We ran DFT (r2SCAN) on Nb in an interstitial position (Nb_i) in HfC (space group Fm-3m, #225) (remark: not checked against measurements) and found that its heat of solution of Nb from bulk niobium is 9.65 eV.

When interstitial Ag in NbC (space group Fm-3m) is calculated with PBEsol on r2SCAN geometries (remark: not checked against measurements; the ideal crystal is unstable in this method; it pushes an atom of C off its site), the heat of solution of Ag from bulk silver is 8.56 eV.

When one additional In atom in a densified amorphous SiO2 network (charge 0, mean over cells' lowest sites) is calculated with HSE06 on r2SCAN geometries (remark: not checked against measurements; the glass is a bond-switching model), the solution energy referenced to the isolated In atom is 0.48 eV.

We ran DFT (r2SCAN) on Pt on Ru's site in Ru2Al3 (space group I4/mmm) (rich limits set by the pure elements or spontaneous vacancies, ignoring other compounds) (remark: not checked against measurements) and found that its solution energy of Pt under Ru-rich conditions, relative to bulk Pt is -0.92 eV and its solution energy of Pt under Al-rich conditions, relative to bulk Pt is -2.83 eV.

When Ag in an interstitial position (Ag_i) in AlTa2C (space group P63/mmc, #194) is calculated with RPBE on r2SCAN geometries (remark: not checked against measurements), the heat of solution of Ag from bulk silver is 2.31 eV.

When a substitutional Ta impurity at the Zr site (Ta_Zr) in ZrB2 (space group P6/mmm, #191) is calculated with DFT (r2SCAN) (remark: not checked against measurements; may not be converged with the cell's size), the dissolution energy of Ta with elemental bulk Ta and Zr as reference states is 1.01 eV.

We ran optB86b-vdW on r2SCAN geometries on Si in an interstitial position (Si_i) in NbB2 (space group P6/mmm, #191) (remark: not checked against measurements; it pushes an atom of B off its site) and found that its heat of solution of Si from bulk silicon is 7.55 eV.

When a substitutional La impurity at the Si site (La_Si) in Ni2Si (space group Pnma, #62) (rich limits set by the pure elements or spontaneous vacancies, ignoring other compounds) is calculated with DFT (r2SCAN) (remark: not checked against measurements), the solution energy of La under Ni-rich conditions, relative to bulk La is 2.14 eV and the solution energy of La under Si-rich conditions, relative to bulk La is 3.72 eV.

When a single interstitial Mo atom in a-La2Si2O7 (charge 0, mean over cells' lowest sites) is calculated with DFT (r2SCAN) (remark: not checked against measurements; a learned potential made the glass), the incorporation energy with respect to bulk Mo is 3.90 eV and the solution energy referenced to the isolated Mo atom is -1.72 eV.

When a single interstitial Ni atom in a-HfAl2O5 (charge +3, Fermi level at mid-gap, mean over cells' lowest sites) is calculated with PBEsol on r2SCAN geometries (remark: not checked against measurements; a learned potential made the glass; the glass settled further in some cells), the incorporation energy with respect to bulk Ni is 3.37 eV and the solution energy referenced to the isolated Ni atom is -2.09 eV.

We ran RPBE on r2SCAN geometries on a substitutional Be impurity at the Sc site (Be_Sc) in AlSc (space group Pm-3m, #221) (remark: not checked against measurements; may not be converged with the cell's size) and found that its dissolution energy of Be with elemental bulk Be and Sc as reference states is 1.52 eV.

When a single interstitial Ni atom in a-La2Hf2O7 (charge 0, mean over cells' lowest sites) is calculated with PBEsol on r2SCAN geometries (remark: not checked against measurements; a learned potential made the glass), the incorporation energy with respect to bulk Ni is 1.43 eV and the solution energy referenced to the isolated Ni atom is -4.03 eV.

When one N2 molecule in Sc2O3 glass (at one cell's lowest site, centred 0.87 Å from the nearest atom of the undisturbed glass, closest contact N to Sc 2.30 Å) is calculated with r2SCAN+rVV10 (remark: not checked against measurements; a learned potential made the glass; bonds of the glass change; for the intact gas, which may also react with the glass), the dissolution energy (referenced to the free gas, negative if favorable) is 1.85 eV and the ZPE term in the dissolution energy is 0.08 eV.

We ran RPBE on r2SCAN geometries on a substitutional Ge impurity at the N site (Ge_N) in Ta4N3 (space group I4/mmm, #139) (vacancy-ordered rock-salt structure, the lowest of the inequivalent sites) (remark: not checked against measurements) and found that its defect formation energy of dissolved Ge, chemical potentials set by bulk Ge and N2 is 5.47 eV.

When Os on Pd's site in Pd2Si (space group P-62m) (the lowest of the inequivalent sites) is calculated with RPBE on r2SCAN geometries (remark: not checked against measurements), the dissolution energy of Os with elemental bulk Os and Pd as reference states is 1.45 eV.

We ran RPBE on rescaled r2SCAN geometries on P in an interstitial position (P_i) in TaSi2 (space group P6222, #180) (most stable site, P next to 4 Si and 4 Ta, P taken from PH3 with release of H2) (remark: not checked against measurements) and found that its E_sol (no ZPE) is 4.17 eV and its E_sol incl. r2SCAN ZPE is 4.01 eV.

When a substitutional Re impurity at the W site (Re_W) in WC (space group P-6m2, #187) (rich limits set by the pure elements or spontaneous vacancies, ignoring other compounds) is calculated with optB86b-vdW on r2SCAN geometries (remark: not checked against measurements), the solution energy of Re under W-rich conditions, relative to bulk Re is 0.18 eV and the solution energy of Re under C-rich conditions, relative to bulk Re is -0.31 eV.

When an extra Ni atom in amorphous ZrO2 (charge +1, Fermi level at mid-gap, mean over cells' lowest sites) is calculated with PBEsol on r2SCAN geometries (remark: not checked against measurements; a learned potential made the glass), the incorporation energy with respect to bulk Ni is 0.83 eV and the solution energy referenced to the isolated Ni atom is -4.63 eV.

We ran PBEsol on r2SCAN geometries on a substitutional Ca impurity at the W site (Ca_W) in WSi2 (space group I4/mmm, #139) (remark: not checked against measurements; may not be converged with the cell's size) and found that its dissolution energy of Ca with elemental bulk Ca and W as reference states is 3.62 eV.

When a substitutional Ge impurity at the Ru site (Ge_Ru) in RuSi (space group Pm-3m, #221) is calculated with PBEsol on r2SCAN geometries (remark: not checked against measurements; may not be converged with the cell's size), the dissolution energy of Ge with elemental bulk Ge and Ru as reference states is 4.65 eV.

We ran PBEsol on r2SCAN geometries on a substitutional Ga impurity at the Al site (Ga_Al) in Al3Ni2 (space group P-3m1, #164) (the lowest of the inequivalent sites) (remark: not checked against measurements) and found that its dissolution energy of Ga with elemental bulk Ga and Al as reference states is 0.22 eV.

We ran PBEsol on r2SCAN geometries on Pt in an interstitial position (Pt_i) in ZrSi2 (space group Cmcm, #63) (remark: not checked against measurements) and found that its heat of solution of Pt from bulk platinum is -0.45 eV.

We ran PBEsol on r2SCAN geometries on a substitutional In impurity at the Ta site (In_Ta) in Ta2C (space group P-3m1, #164) (rich limits set by the pure elements or spontaneous vacancies, ignoring other compounds) (remark: not checked against measurements) and found that its solution energy of In under Ta-rich conditions, relative to bulk In is 3.33 eV and its solution energy of In under C-rich conditions, relative to bulk In is 2.33 eV.

When one NO molecule in low-k organosilicate glass (SiCOH) with a 1:1 CH3:Si ratio (Si22C22O33H66 supercell) (at one cell's lowest site, centred 2.36 Å from the nearest atom of the undisturbed glass, closest contact O to H 2.67 Å) is calculated with PBE0-D3(BJ) on r2SCAN+rVV10 geometries (remark: not checked against measurements; the glass is a bond-switching model; the search can miss sites where the gas takes an electron or reacts), the dissolution energy (referenced to the free gas, negative if favorable) is -0.23 eV.